Computed values

Q: What does PBEsol give for the PbRuO4(100) surface (P-42_1m) (film thickness 9.5 Å)?
A: The γ_surf is 0.45 J m⁻².

Q: What does PW91 give for the (110) surface of B2 HfCo (Pm-3m) (8.9 Å film)?
A: The WF is 3.62 eV.

Task: estimate the PBE result for the (100) surface of ScNi2Si2 (I4/mmm) (7.6 Å film).
Answer: γ_surf 1.88 J m⁻²

Q: What does PBE give for the (010) surface of Ta2VW3 (Cmmm) (4.5 Å film)?
A: The D(E) averaged from about 0.2 eV below to about 0.2 eV above E_F is 1.283 states/eV per atom.